First-principles data

Within r²SCAN+U, monoclinic Cs$_2$AgCo$_3$F$_{12}$ (space group C2/m, no. 12) is found to have a volume of 15.9 Å³ per atom.
Within r²SCAN+rVV10, Y4GeTe3 (space group I4/mmm) is found to have a volume of 28.2 Å³ per atom.
Within DFT-r2SCAN, Rb2NpF6 (space group P-31m) is found to have a volume of 21.9 Å³ per atom.
Within r²SCAN+rVV10, rhombohedral Na$_2$AgScCl$_6$ (space group R3, no. 146) is found to have a volume of 23.6 Å³ per atom.
Within DFT-r2SCAN, Sc2Hf2C3 (space group C2/m) is found to have a volume of 14.6 Å³ per atom.
hexagonal ThPtGa (space group P$\bar{6}$2m, no. 189) was studied in DFT-r2SCAN, where its volume equals 21.2 Å³ per atom.
Within r²SCAN+rVV10, KSr2SbBr8 (space group P2/m) is found to have a volume of 36.3 Å³ per atom.
Y6CoZn (space group I4/mmm) was studied in DFT-r2SCAN, where its volume equals 27.6 Å³ per atom.